{"formula": "ordered Mg0.5Hg0.25Zn0.25Se (102)", "sg": "I-42m, No. 121", "case": "Mg2HgZnSe4 termination above Mg2HgZnSe4", "xc": "r²SCAN+rVV10", "mean in-plane tensile surface stress [N/m]": 0.2}
{"formula": "Sc6O (0001)", "sg": "P-31m, No. 162", "case": "3 Sc termination above O", "xc": "r²SCAN", "WF [eV]": 3.8}
{"formula": "Y4Si2O7S3", "sg": "I41/amd", "case": "Cr on Y's site, site 16g at 0.17 0.42 0.88", "xc": "r²SCAN with HSE06 band edges", "spectral width of the emission at room temperature (h⁺ capture, initial q = -1) [eV]": 0.56}
{"formula": "BiCuOSe", "sg": "P4/nmm", "case": "Ni on Cu's site, in the growth that favours it most", "xc": "r²SCAN with HSE06 band edges", "ΔHf (EF = E_VBM + Eg/2) [eV]": 0.43}